According to ωB97X-D3(BJ), the reactant complex of the gas-phase protolysis Pt(CH3)(cod)(OH) + H2O → Pt(cod)(OH)2 + CH4 (singlet; cod: 1,5-cyclooctadiene) has a r(Pt–C) of the scissile bond of 2.04 angstrom, a MBO of the Pt–C bond that breaks in the reaction of 0.92, a r(H–O) of the scissile bond of 0.99 angstrom, a MBO of the H–O bond that breaks in the reaction of 0.97, a r(Pt–O) for the bond made in the reaction of 3.94 angstrom and a Mayer bond order (MBO) of the Pt–O bond created during the reaction of 0.00.
At the DFT-r2SCAN level, a Zn atom (bonded to 3 O and 1 H; to 4 O without the defect; 1.72 Å from the defect) at an O vacancy holding one H (charge +1; as H on metal; the missing O was bonded to 1 Ga and 3 Zn; nearest metals Zn at 1.8 Å, Zn at 1.8 Å, Zn at 2.2 Å, Ga at 2.7 Å and Zn at 3.3 Å) in amorphous In-Ga-Zn oxide (In:Ga:Zn = 1:1:2) (remark: such values missed their lab check; a learned potential made the glass) shows a C_Q (e²qQ/h) of ⁶⁷Zn of 24.9 MHz and a quadrupolar asymmetry of 0.11.
According to r²SCAN+rVV10//rev-vdW-DF2, CH3CH2I* → C2H5* + I* on ethylbenzene-precovered Mo(110) (1.7 molecules/nm²) (1.75 nm² cell, PhEt: ethylbenzene) (remark: the same calculation in rev-vdW-DF2 missed its lab check on clean surfaces' barriers; a structure isn't fully relaxed; the search may have missed a lower arrangement of the layer) has an Ea from the adsorbed reactant of 0.09 eV and an activation barrier for the back reaction starting from separately adsorbed products of 2.38 eV.
At the rev-vdW-DF2 level, the decomposition of adsorbed Mo(NH2)(PF3)2 to adsorbed Mo(PF3)2 and NH2 over the Mo/N-terminated (001) surface of β-Mo2N (remark: this method puts whole depositions too far uphill) shows a reaction energy with each species adsorbed separately of 0.21 eV.
According to DFT-r2SCAN, the aluminum-vacancy pair (Al_{La}–V_{O}) in A-type lanthana (q = +2, at 6-, 4- and 4-fold coordinated O sites, C1 symmetry) has a mean Al–O distance (defect Al to 4 O neighbours) of 1.812 angstrom and a net integrated spin magnetization of 0 Bohr magnetons.
According to HSE06-D3(BJ)//r²SCAN+rVV10, the reaction SiH2Cl* → SiH2* + Cl* (decomposition of an adsorbed fragment; the group's Cl moves to a surface Ge atom that is bonded to its site, and its Si atom bonds to a surface Ge atom that is bonded to its site) at neighbouring atoms of two dimers in one row (Ge-SiH2Cl and Ge-Cl) on otherwise bare Ge(001)-(2×1) (in-plane supercell area 2.56 nm²) (remark: r2SCAN+rVV10 missed its lab check on barriers; the reference surface relaxed to a lower form) has an activation energy of 0.77 eV.
According to PBEsol on rescaled r²SCAN geometries, an additional C atom in a-TaN (avg. over cells, w/o ZPE) (remark: not checked against measurements; a most stable site has a host atom moved to another place, and a lower one may have been missed; an unconverged hop may be higher; leaves out a cell with no converged saddle; for H in metallic glasses such barriers are mostly above the measured ones; a learned potential made the glass) has an Ea for diffusion of 4.06 eV.
At the HSE06 on r²SCAN geometries level, Ca substituting for Ga at an a-type threading edge dislocation (TED) in hexagonal gallium(III) nitride (P6_3mc) (Burgers vector 1/3⟨11-20⟩, line along [0001], glide plane (1-100), core structure: 5/7 ring, one defect per 10.4 Å of line) (remark: the same calculation in r2SCAN missed its lab check in Si) shows a binding energy to the dislocation, positive if they attract, Fermi level 51% of the way up the gap, charge 0 at the core and -1 in the bulk of 2.19 eV, a segregation energy to the dislocation for charge state 0, sign chosen so that positive means attraction of 3.57 eV and a segregation energy to the dislocation for charge state -1, sign chosen so that positive means attraction of 2.03 eV.
According to r²SCAN-D4/SMD//B3LYP-D4, the aqueous oxidation of the Si-C bond of Si(OH)F2-CH3 (a cluster model of a low-k organosilicate) by peracetic acid (3 further explicit waters, etchant at 1 mol/L, multistep oxidation) (remark: this method missed its lab check; the change with temperature is unreliable) has a log10(k_Eyring/s⁻¹) per bond at 80 °C with 1 mol/L etchant of -1.3.
At the B3LYP-D4/C-PCM level, the transition state in the aqueous oxidation of the Ge-Ge bond of GeH(GeH3)2-GeH3 (a cluster model of germanium) by H2SO5 (3 further explicit waters, etchant at 1 mol/L, its parts already together, one-step oxidation; at this point: 2 Ge-O bonds form, Ge-Ge breaks and O-O breaks) shows a length of the Ge–Ge bond to the leaving group of 2.574 angstrom, an imaginary-mode frequency νi (magnitude) of 497 cm⁻¹, a forming Ge–O bond distance of 2.486 angstrom and an angle between the forming bond and the leaving-group bond of 60 °.
According to RPBE on rescaled r²SCAN geometries, an additional Cl atom in a-Ti42C17N41 (one supercell, saddle-point configuration of the least-barrier path connecting periodic images, distances to C 1.89 Å and to Ti 2.39, 2.48, 2.63, 2.98, 3.04 Å, classical (no ZPE)) (remark: not checked against measurements; the glass itself settled at a saddle, which makes this unsure; for H in metallic glasses such barriers are mostly above the measured ones; a learned potential made the glass) has an Ea,perm (per atom, vs. Cl2 gas) of 3.56 eV and an Ea for diffusion of 4.44 eV.
According to RPBE//rev-vdW-DF2, the reaction Ti(CH3)Cp2* → Ti(CH3)(Cp)* + (Cp)* on N/Ti-terminated TiN(100) has an Ea from the adsorbed reactant of 0.02 eV.
At the DFT-HSE06 level, tin incorporated on the germanium sublattice (Sn_{Ge}) in α-quartz germania (remark: the carriers may be the host's own; a charge may not be stable) shows a highest thermodynamically stable charge state of 2 e.
According to DFT-HSE06, the fluorine-zirconium pair (F_{O}–Zr_{Y}) in cubic yttria (Ia-3) (charge +1, spin 1/2, on the Y site with 6 O at a mean 2.28 Å, about C1 symmetry, nucleus: Zr with 5 O at 2.06 to 2.25 Å, part of the defect and with the most spin) (remark: not checked against measurements) has an e²qQ/h (⁹¹Zr) of -82.1 MHz and a η_EFG of 0.16.
At the DFT-PBEsol level, ZrO2 + 12.5 at.% Ti (cation basis), orthorhombic Pbca, antipolar (lattice-matched to the polar phase's (111) plane under +2% biaxial strain, own minimum-energy orientation, cation disorder from a single Zr28Ti4O64 SQS) (remark: not checked against measurements; the polar phase is strongly distorted) shows a ΔE vs. polar Pca21 film of 17.1 meV per formula unit.
At the rev-vdW-DF2 level, CH3NC* → CH2NC* + H* on Al/Ru-terminated RuAl(110) shows a r(C···H) of the scissile bond in the transition structure of 1.75 angstrom, a modulus of the imaginary harmonic frequency of the transition structure on a rigid slab of 479 cm⁻¹, a Bader charge on the adsorbate in the transition state (net) of -0.91 e and a ZPVE correction to the forward barrier height of -0.19 eV.